First-principles data

near-interfacial O_i defect in an a-SiO$_{2}$/a-InGaZnO$_{4}$ stack, 1.8 Å deep in the amorphous SiO$_{2}$ measured from interface #1, number of Si bonds 2 for charge +2 e and 2 for charge -2 e by r2SCAN meta-GGA (remark: one site in one model; one charge is only metastable; includes a wider rearrangement of the stack; the defect moves or rebonds away from this site; not converged with the cell's size; the same calculation in HSE06 missed its lab check) => (+1/0) charge transition level above the a-InGaZnO$_{4}$ VBM -0.06 eV
substitutional N on an O site with added H near the amorphous Al$_{2}$O$_{3}$/amorphous InGaZnO$_{4}$ interface, distance from interface 1 into the amorphous InGaZnO$_{4}$: 2.5 Å by r2SCAN meta-GGA (remark: one site in one model; a metastable level in HSE06; the glass itself may hold the carrier; the passivant doesn't stay bonded at the defect; includes a wider rearrangement of the stack; an unsure charge correction; the same calculation in HSE06 missed its lab check) => (+6/+5) charge transition level above the a-InGaZnO$_{4}$ VBM 1.11 eV
near-interfacial O_i defect in an a-HfO$_{2}$/a-InGaZnO$_{4}$ stack, 0.8 Å into the amorphous InGaZnO4 from interface 2, bonded to 1 Hf + 1 In + 1 O at charge +1, bonded to 1 Ga + 2 Hf at charge -2 by HISS (remark: one site in one model; the glass itself may hold the carrier; includes a wider rearrangement of the stack; not converged with the cell's size; the same calculation in HSE06 missed its lab check) => (0/-2) charge transition level above the a-InGaZnO$_{4}$ VBM 3.22 eV